First-principles data

DFT (LDA) run on (010) PdRb₂O₂ surface in Immm, no. 71, 12.3-Å-thick slab finished: ionisation energy = 2.48 eV
DFT-PBEsol run on Ta₅HfC₅ in C2/m, no. 12, neutral nitrogen in an interstitial position (Nᵢ), supercell of 33 atoms finished: electronic density of states near the Fermi level (within about 0.4 eV) = 0.304 states/eV per atom
r²SCAN+D3(BJ) run on ZrSnS4 in P1, Ta substituting for Sn (site 1 of 2), 1 in 4 finished: lattice parameter a = 3.661 angstrom, lattice parameter b = 6.370 angstrom, lattice constant c = 12.36 angstrom, average nearest-neighbor distance at the 6-coordinate dopant site = 2.468 angstrom, change in cell volume per atom = -1.294 %
SOGGA run on (100) GaCdNO surface in Pca2₁, no. 29, 11.6-Å-thick slab finished: CBM depth below vacuum = 4.55 eV
TM run on Pt₅P₂ in C2/c, no. 15 finished: calculated E_gap = 0.00 eV
DFT-r2SCAN run on SnScSr in P4/nmm, no. 129 finished: lattice parameter a = 4.789 angstrom, lattice constant c = 8.265 angstrom, calculated density = 4.402 g/cm^3, mean distance to the closest neighbouring atom = 3.193 angstrom, minimum atomic pair distance r_min = 3.021 angstrom
HISS run on (100) SnLa₄Se₃ surface in I4/mmm, no. 139, 9.2-Å-thick slab (remark: doubtful: it includes the strain energy of another functional's geometry) finished: surface energy σ = 0.53 J/m²
HISS run on Cu₃AsS₄ in P-43m, no. 215, iron replacing arsenic (Fe(As)), sublattice concentration 1/4 finished: electronic density of states near the Fermi level (within about 0.4 eV) = 0.280 states/eV per atom, spin polarization near EF = 47.41 %, total spin moment per cell = 3.003 Bohr magnetons, largest local spin magnetic moment μ_spin = 3.885 Bohr magnetons